Simulation summary

CoCp(CO)2 adsorbed on bare GaN(10-10) (coverage 1.01 per nm², intact) was studied in r2SCAN+rVV10, where its closest bonding distance of adsorbate Co to surface Ga equals 2.44 angstrom, its closest bonding distance of adsorbate O to surface Ga equals 2.15 angstrom, its closest bonding distance of adsorbate C to surface N equals 1.38 angstrom, its maximum change in Co–C bond length upon adsorption equals 0.213 angstrom, its maximum change in C–O bond length upon adsorption equals 0.112 angstrom and its largest C-C bond length change, adsorbed minus free molecule equals 0.018 angstrom.